First-principles data

| Compound | Space group | Case | Method | Remark | Result |
|---|---|---|---|---|---|
| tetragonal H4PtRb2 | #136 | neutral platinum vacancy defect, 56-atom host supercell | r²SCAN | doubtful: the result may have an error that comes from the set-up or the analysis | average outward displacement of the defect's nearest neighbors -0.524 Å |
| monoclinic Cd6S5Se | #5 | neutral sulfur vacancy defect (site 2 of 3), 36-atom host supercell | r²SCAN | - | average outward displacement of the defect's nearest neighbors -0.283 Å; maximum host-atom displacement 0.590 Å |
| SnGe11 | R3 | neutral Ge vacancy (site 4 of 7), 48-atom cell | r²SCAN | - | average outward displacement of the defect's nearest neighbors -0.374 Å; maximum host-atom displacement 0.429 Å |
| tetragonal InPPt4 | #123 | neutral phosphorus-on-indium antisite defect, 24-atom host supercell | r²SCAN | - | average outward displacement of the defect's nearest neighbors -0.165 Å; maximum host-atom displacement 0.366 Å |
| Sc4Ru3Pd | P4/mmm | neutral Ru vacancy (site 2 of 3), 32-atom cell | r²SCAN | - | average outward displacement of the defect's nearest neighbors 0.034 Å; maximum host-atom displacement 0.035 Å |
| triclinic Sb2Se5Sn | #1 | neutral selenium-on-antimony antisite defect (site 1 of 2), 32-atom host supercell | r2SCAN+D3(BJ) | - | average outward displacement of the defect's nearest neighbors 0.185 Å; maximum host-atom displacement 1.000 Å |
| Si5C | P-4m2 | neutral Si vacancy (site 3 of 6), 48-atom cell | r²SCAN | - | average outward displacement of the defect's nearest neighbors -0.330 Å; maximum host-atom displacement 0.362 Å |
| monoclinic AsGa6In2Sb7 | #8 | neutral antimony vacancy defect (site 1 of 7), 48-atom host supercell | r²SCAN | - | average outward displacement of the defect's nearest neighbors -0.397 Å; maximum host-atom displacement 0.732 Å |
| CaAuAl | P31m | neutral Ca vacancy, 27-atom cell | r²SCAN | - | average outward displacement of the defect's nearest neighbors -0.055 Å; maximum host-atom displacement 0.166 Å |
| tetragonal In3Mg5Sr2 | #115 | neutral indium-on-magnesium antisite defect (site 4 of 4), 30-atom host supercell | r²SCAN | - | average outward displacement of the defect's nearest neighbors -0.034 Å; maximum host-atom displacement 0.135 Å |
| hexagonal InPtTh | #189 | neutral platinum-on-thorium antisite defect, 27-atom host supercell | r²SCAN | - | average outward displacement of the defect's nearest neighbors 0.004 Å; maximum host-atom displacement 0.266 Å |
| orthorhombic NbO8Ti3 | #25 | neutral titanium vacancy defect (site 3 of 3), 24-atom host supercell | r²SCAN | - | average outward displacement of the defect's nearest neighbors 0.181 Å; maximum host-atom displacement 0.372 Å |